formula	space group	functional	result
ThK2Cl8	C2/m, monoclinic	r²SCAN+rVV10	number of 3p electrons per potassium atom in filled states 6.0; centroid of the occupied K 3p PDOS (E_VBM = 0) -11.40 eV; number of 6d electrons per thorium atom in filled states 2.0; number of 5f electrons per thorium atom in filled states 0.6; centroid of the occupied Th 5f PDOS (E_VBM = 0) -1.00 eV; number of 3p electrons per chlorine atom in filled states 5.4
LiCdBO3	P-6	r²SCAN	number of 4d electrons per cadmium atom in filled states 9.9; centroid of the occupied Cd 4d PDOS (E_VBM = 0) -6.67 eV; number of 2p electrons per boron atom in filled states 1.1; centroid of the occupied B 2p PDOS (E_VBM = 0) -4.45 eV; number of 2p electrons per oxygen atom in filled states 5.1; centroid of the occupied O 2p PDOS (E_VBM = 0) -2.88 eV
AuSb2As	Pmm2	r²SCAN	number of 5d electrons per gold atom in filled states 9.6; occupied Au 5d band centre relative to EF -4.76 eV; number of 5s electrons per antimony atom in filled states 1.8; occupied Sb 5s band centre relative to EF -9.12 eV; number of 5p electrons per antimony atom in filled states 3.2; occupied Sb 5p band centre relative to EF -3.46 eV
Lu2O2Se	P63/mmc	r²SCAN	number of 4p electrons per selenium atom in filled states 4.7; centroid of the occupied Se 4p PDOS (E_VBM = 0) -2.19 eV